{"compound": "amorphous InGaZnO_x (In/Ga/Zn molar ratio 2/3/1)", "system": "O atom (bonded to 1 In and 2 Ga; 3.82 Å from the defect) at an O vacancy (charge +2; the missing O was bonded to 1 In and 2 Ga; nearest metals In at 2.0 Å, Ga at 2.3 Å, Ga at 2.5 Å, Ga at 3.5 Å and Ga at 3.7 Å)", "method": "LAK on r²SCAN geometries", "remark": "such values missed their lab check; a learned potential made the glass; includes a lasting rearrangement of the glass", "C_Q(¹⁷O) [MHz]": 4.42}
{"compound": "elementary step CCHCHCCCHCHC* + * → CHCHCCCHCHC* + C* on Ir(100)", "method": "harmonic transition-state theory on optB88-vdW//rev-vdW-DF2", "remark": "the same calculation in rev-vdW-DF2 missed its lab check on barriers", "lg(k_fwd/s⁻¹) at 200 °C": -1.5, "lg(k_fwd/s⁻¹) at 300 °C": 1.2, "lg(k_fwd/s⁻¹) at 400 °C": 3.0, "log10 of the reverse rate coefficient in s⁻¹ per surface site at 300 °C, for unit coverages of the reacting species": -2.8}
{"compound": "interfacial Mn replacing Ni in the CSL-matched interface of bcc Ta(110) with NiAl(110)", "system": "one solute atom per 0.70 nm², matched at 2:3 surface cells, rotated by 0°, Ta strained by 0.1% and 0.1%", "method": "r2SCAN", "remark": "this method missed its lab check; an idealized interface, with no sites tried inside the Ta; the conductor would break within itself first", "Rice-Wang change in work of separation per solute atom, solute on the Ta fracture surface (negative if embrittling) [eV]": 0.40, "ΔW_sep (solute on the Ta fracture surface) [J/m²]": 0.09}
{"compound": "m-HfO2", "system": "Sc_{Hf}–W_{Hf} pair, charge 0, spin 1/2, about C1 symmetry, nucleus: O with 1 W at 1.92 Å and 2 Hf at 2.15 to 2.18 Å, 1.92 Å from the atom with the most spin", "method": "PBEsol on HSE06 geometries", "remark": "the sign means little, as η is near 1", "eQV_zz/h at the ¹⁷O nucleus [MHz]": -2.17}
{"compound": "Ru2Al3", "space_group": "I4/mmm", "system": "Rh migration by the vacancy mechanism, starting from Rh on Al's site and a vacancy of Al, whose lowest pair has Rh moved to Ru's site", "method": "optB86b-vdW on r²SCAN geometries", "remark": "the same calculation in r2SCAN missed its lab check; an upper bound", "activation energy for diffusion with a frozen-in vacancy concentration [eV]": 0.65}
{"compound": "reaction AlH(CH3)2I* + Cu* → Al(CH3)2I* + CuH* on Al/Cu-terminated η2-CuAl(001) (axes b < c < a)", "method": "RPBE//rev-vdW-DF2", "remark": "the saddle is only one stage's, and another may be higher; the barrier may be too low, as DFT didn't follow the whole path; DFT didn't follow the whole path", "activation barrier with respect to the separately adsorbed reactants [eV]": 0.18}
{"compound": "bare Pt(111) surface", "system": "Cl atom (bonded to Hf, and to Pt of the surface; one of 3 alike) of intact adsorbed HfCl4, coverage 0.94 per nm²", "method": "r²SCAN ΔSCF on r²SCAN+rVV10 geometries", "remark": "its lab check passed, but had no case like this", "Cl 2p3/2 BE (vs. E_F, one-point calibration to experiment) [eV]": 198.01}
{"compound": "baddeleyite (ZrO2)", "system": "vanadium atom occupying a zirconium lattice site, net spin 0 μB at charge +1 and 1 μB at charge 0", "method": "DD-r²SCAN", "remark": "from an extrapolated curve; such barriers missed their lab check, and real ones can be far lower", "classical e⁻ capture barrier (CCD curve crossing, q_initial = +1) [eV]": 1.68}
{"compound": "amorphous InGaZnO_x (In/Ga/Zn molar ratio 1/1/2)", "system": "O atom (bonded to 1 In and 3 Zn at 1.90 to 2.58 Å), defect-free, quenched sample 7", "method": "HSE06 on r²SCAN geometries", "remark": "such values missed their lab check; a learned potential made the glass", "C_Q(¹⁷O) [MHz]": 1.91}
{"compound": "the aqueous equilibrium [Ni(C6H5N3)(H2O)5]²⁺ + C6H5N3 ⇌ [Ni(C6H5N3)2(H2O)4]²⁺ + H2O", "system": "ligand, in any protonation state: benzotriazole", "method": "ωB97M-V/SMD//B3LYP-D4 with no outer waters", "remark": "this method missed its lab check; the method's mean absolute error on like measurements is 9.3 log units", "log K for binding at 25 °C": 2.2, "standard Gibbs free energy change for the reaction at 25 °C [kJ mol⁻¹]": -12.4}
{"compound": "ScAl", "space_group": "Pm-3m, cubic", "system": "vacancy-mediated migration of vanadium, on Al's site, paired with a vacancy of Al", "method": "PBEsol on r²SCAN geometries", "remark": "not checked against measurements; the whole cell distorts, so it may depend on the cell's size; an upper bound; activation energies built on it missed their lab check", "migration energy for three-dimensional diffusion [eV]": 2.72, "maximum saddle-point energy of the dopant-moving jumps, with the lowest dopant–vacancy pair as zero [eV]": 1.96}
{"compound": "Pmc21 MgZnO2 doped with 1.3×10^21 cm^-3 Ge on Zn sites (6.25% substitution)", "system": "ordered alloy, periodic array of neutral dopants, at the undoped r2SCAN lattice, site symmetry m, no spin-orbit coupling", "method": "r2SCAN", "remark": "not checked against measurements; another form is close in energy, and other methods may prefer it", "calculated gap between occupied and unoccupied bands of the doped supercell at the sampled k-points [eV]": 1.562}
{"compound": "aqueous conversion of [Fe(C3H4N2)2(H2O)4]²⁺ (octahedral, quintet, ligand bound by 2 ring N, protonated at ring N ×2) to [Fe(C3H4N2)2(H2O)3]²⁺ (trigonal bipyramidal, quintet, ligand bound by 2 ring N, protonated at ring N ×2)", "system": "balanced by liquid water; ligand, in any protonation state: imidazole", "method": "r²SCAN-D4/SMD//B3LYP-D4 with no outer waters", "remark": "not checked against measurements", "Gibbs energy change under standard-state conditions at 25 °C [kJ mol⁻¹]": 9.3}
{"compound": "SiO2(101) (α-cristobalite, OSiMe3: 2.4 nm⁻², OH: 2.4 nm⁻²)", "system": "Cl atom (in a molecule with no bond to the surface; bonded to 3 F) of intact adsorbed ClF3, coverage 0.61 per nm²", "method": "r²SCAN+rVV10", "remark": "one of several forms of this termination; at best metastable, as a reacted form is lower", "shortest Cl–F bond length [Å]": 1.63, "longest Cl-F bond distance [Å]": 1.78, "height relative to the topmost heavy atom of the surface before adsorption [Å]": -1.3}
{"compound": "the reaction SiH2Cl2* → SiHCl2* + H* on Si-terminated IrSi(011) (axes b < a < c) precovered with 4.4 PF3 per nm²", "system": "1.57 nm² cell", "method": "rev-vdW-DF2", "remark": "not checked against measurements", "reaction energy with each species adsorbed separately [eV]": -0.24}
{"compound": "clean rhodium (111) surface", "system": "ordered monolayer of the phosphonic acid C6H6F9O3P (R-PO(OH)2 → RPO3H* + ½ H2, R = 1H,1H,2H,2H-perfluorohexyl), 2.68 molecules per nm², 1 per cell", "method": "rev-vdW-DF2", "count of tail torsion angles in the gauche state [per cell]": 0, "mean number of adsorbate–substrate bonds [per molecule]": 2, "mean bonding distance between oxygen in the molecule and rhodium in the surface [Å]": 2.14}
{"compound": "amorphous InGaZnO_x (In/Ga/Zn molar ratio 2/1/2)", "system": "Zn atom (neighbours O at 1.85, 1.86 and 1.99 Å; nearest metal Zn at 2.86 Å; 1.99 Å from the defect) at an O vacancy (charge +2; the missing O was bonded to 3 In and 1 Zn; nearest metals Zn at 2.0 Å, In at 2.2 Å, In at 2.6 Å, Zn at 2.8 Å and In at 3.2 Å)", "method": "r2SCAN", "remark": "such values missed their lab check; a learned potential made the glass", "nuclear quadrupole coupling constant C_Q of ⁶⁷Zn [MHz]": 52.2, "asymmetry parameter η of the electric field gradient tensor": 0.60}
{"compound": "non-crystalline In-Zn oxide of metal composition In:Zn = 2:1", "system": "H atom (neighbours Zn at 1.64 Å (which has 3 O), Zn at 1.75 Å (3 O); nearest O at 2.58 and 2.74 Å) at interstitial H (charge -1; as H on metal; nearest metals Zn at 1.6 Å, Zn at 1.8 Å, Zn at 2.9 Å, In at 2.9 Å and In at 3.1 Å)", "method": "HSE06 on r²SCAN geometries", "remark": "such values missed their lab check, which had only other elements; a learned potential made the glass; usually not the lowest form at this charge", "²H NMR quadrupolar coupling parameter C_Q [MHz]": 0.068, "asymmetry parameter η of the electric field gradient tensor": 0.27}
{"compound": "HfC", "space_group": "Fm-3m, cubic", "system": "Ir_{C}, rich limits set by the pure elements or spontaneous vacancies, ignoring other compounds", "method": "r2SCAN", "remark": "not checked against measurements", "defect formation energy of dissolved Ir, Hf-rich chemical potentials, bulk Ir reference [eV]": 4.06, "defect formation energy of dissolved Ir, C-rich chemical potentials, bulk Ir reference [eV]": 5.50}
{"compound": "the aqueous equilibrium [Ru(CH2N5)(H2O)5]⁺ + CH2N5⁻ ⇌ [Ru(CH2N5)2(H2O)4] + H2O", "system": "ligand, in any protonation state: 5-aminotetrazolate", "method": "PBE0-D3(BJ)/SMD//B3LYP-D4 with no outer waters", "remark": "the same calculation in ωB97M-V/SMD missed its lab check; the method's mean absolute error on like measurements is 10.0 log units", "log K for binding at 25 °C": 12.4}
{"compound": "near-surface F diffusion into the Si-terminated (112) slab of tetragonal MoSi2", "system": "the most weakly bound atom of an adsorbed layer of 9.7 F atoms/nm² (8 per cell), with the others left on the surface, from its most stable site on the surface to that up to 2.15 Å deep", "method": "BEEF-vdW + harmonic transition-state theory on rescaled rev-vdW-DF2 geometries and vibrations", "remark": "not checked against measurements; a whole plane shifted sideways, so it may depend on the slab's size; a lower route may have been missed; rough, as the saddle is mainly a motion of other atoms", "log10 of the rate coefficient in 1/s at 200 °C": -51.1, "log10 of the rate coefficient in 1/s at 300 °C": -40.0, "log10 of the rate coefficient in 1/s at 400 °C": -32.1}
{"compound": "clean Si(001)-(2×1) surface", "system": "band of the symmetric stretch of H bonded to two Si (one mode per cell) at the reacting site after the step Si2H6(g) → Si2H5* + H* (at the two atoms of one dimer (bare Si and bare Si)), 2.4 nm² cell", "method": "rev-vdW-DF2", "remark": "not checked against measurements; the product may have lower forms", "infrared intensity I_⊥ (per cell, field perpendicular to the surface plane) [km/mol]": 12}
{"compound": "amorphous In-Ga oxide (In:Ga = 3:1)", "system": "In atom (bonded to 6 O at 2.14 to 2.30 Å), defect-free, quenched sample 5", "method": "HSE06 on r²SCAN geometries", "remark": "such values missed their lab check, which had only other elements; a learned potential made the glass; the sign means little, as η is near 1", "¹¹⁵In quadrupolar coupling constant C_Q [MHz]": 187}
{"compound": "SiC", "space_group": "P63mc, hexagonal", "system": "C vacancy at the Si core of the vacancy-type Frank partial dislocation, 4H polytype, Burgers vector 1/4[0001], line along ⟨11-20⟩, fault plane (0001), lowest core structure found, one defect per 12.3 Å of line", "method": "HSE06 on r²SCAN geometries", "remark": "not checked against measurements", "equilibrium charge state q at the dislocation core for E_F = E_VBM + E_g/2 [e]": 0.00, "lowest-formation-energy charge state in the bulk crystal, E_F at midgap [e]": 2, "ε(+2/+1) − E_VBM,bulk at the core [eV]": 0.99, "ε(+1/0) − E_VBM,bulk at the core [eV]": 1.23, "ε(+2/+1) − E_VBM in the bulk [eV]": 1.66, "ε(+1/0) − E_VBM in the bulk [eV]": 1.70}
{"compound": "amorphous InGaZnO_x (In/Ga/Zn molar ratio 3/1/2)", "system": "O atom (bonded to 1 In, 1 Ga and 1 Zn; 3.44 Å from the defect) at an O vacancy with one H 4.0 Å away (charge -1; as H on metal; the missing O was bonded to 2 In and 2 Zn; the metals nearest to the vacant site are In at 1.3 Å, In at 1.7 Å, In at 2.8 Å, Zn at 3.8 Å and Ga at 3.8 Å)", "method": "r2SCAN", "remark": "not checked against measurements; a learned potential made the glass; metals trap two of the electrons, and in HSE06 such forms are almost never as stable as charge +1; without the cell's charged background, about 0.2 eV higher per unit of positive charge; with the core hole its sign may differ", "initial-state oxygen 1s core-electron binding energy minus its mean value in the film without defects [eV]": 0.00, "initial-state O 1s core-level shift (CLS) from the same atom's binding energy in the pristine structure [eV]": -0.23}
{"compound": "NiSi", "space_group": "Pnma, orthorhombic", "system": "Pt_Ni–N_Ni pair (with N off-center), MnP type structure, 96-site supercell, 3.56 Å apart, on lattice sites 3.85 Å apart, sharing 1 host neighbour, N beside 3 Si and 1 Ni", "method": "r2SCAN", "remark": "not checked against measurements; may include binding to the vacancy beside N", "binding energy E_b (positive values indicate an attractive interaction) [eV]": 0.063}
{"compound": "gas-phase protolysis Mo((CH3)3CN)2Cl2 + CH3OH → Mo((CH3)3CN)2(CH3O)Cl + HCl", "method": "ωB97M-V//ωB97X-D3(BJ)", "remark": "this method missed its lab check on activation energies; the saddle lies below the separated products", "activation enthalpy ΔH‡ at 298 K for the singlet pathway from isolated reactants [kJ mol⁻¹]": 29.8}
{"compound": "beta-Ga2O3", "space_group": "C2/m", "system": "Li on Ga's site next to Si on Ga's site, charge +1, spin 1, on the Ga site with 4 O at a mean 1.84 Å and the Ga site with 4 O at a mean 1.84 Å, about C1 symmetry, nucleus: Li with 4 O at 1.84 to 1.97 Å, part of the defect, 1.97 Å from the atom with the most spin", "method": "DD-PBE0 on HSE06 geometries", "a_iso(⁷Li) [MHz]": -2.89, "anisotropic ⁷Li hyperfine constant b (A∥ = a + 2b) [MHz]": -1.54, "quadrupole coupling constant χ(⁷Li) [MHz]": -0.14, "∫(ρ↑ − ρ↓) dV over the atom's Voronoi cell [electrons]": -0.004}
{"compound": "theta-Al2O3", "space_group": "C2/m", "system": "Ga on Al's site next to a vacancy of Al, charge -2, spin 1/2, on the Al site with 4 O at a mean 1.77 Å and the Al site with 4 O at a mean 1.77 Å, about C1 symmetry, nucleus: Al with 6 O at 1.81 to 2.09 Å, part of the defect, 6.33 Å from the atom with the most spin", "method": "HSE06", "e²qQ/h of ²⁷Al [MHz]": -11.4, "η_Q": 0.56, "∫(ρ↑ − ρ↓) dV over the atom's Voronoi cell [electrons]": 0.000}
{"compound": "gaseous Co(NH2)(chd)", "system": "name: amido(1,3-cyclohexadiene)cobalt", "method": "binary-encounter-Bethe (BEB) theory on Hartree-Fock orbitals with an ωB97M-V threshold", "remark": "not checked against measurements; its ionization threshold is unsure; a ground state's spin is unsure", "total electron-impact ionization cross section at 8 eV [Å²]": 0.370, "total electron-impact ionization cross section at 10 eV [Å²]": 1.34, "total electron-impact ionization cross section at 12 eV [Å²]": 2.31, "total electron-impact ionization cross section at 15 eV [Å²]": 4.10, "total electron-impact ionization cross section at 20 eV [Å²]": 7.80}
{"compound": "polar orthorhombic (Pca21) HfO2 with Ca on 3.12% of the cation sites, compensating vacancies on 1.56% of the O sites and uncompensated vacancies on 3.12% of the O sites", "system": "stress-free, one quasi-random Hf31CaO61 cell", "method": "r2SCAN", "remark": "not checked against measurements", "a-axis lattice constant [Å]": 5.250, "b-axis lattice constant [Å]": 5.028, "cell parameter c [Å]": 5.064}
{"compound": "reaction of aqueous HF2⁻ with Si(SiH3)3-Cl (a cluster model of Si after halogen etching) that breaks the Si-Cl bond", "system": "1 further explicit water, etchant at 1 mol/L, associative path", "method": "r²SCAN-D4/SMD//B3LYP-D4", "remark": "this method missed its lab check; no saddle was found, so a constrained structure stands in for it; with so few waters the separated reactants lie too high, so the etchant seems too reactive", "ΔG_TS2 relative to the free reactants (Si-Cl breaking, T = 25 °C) [kJ mol⁻¹]": -5.9}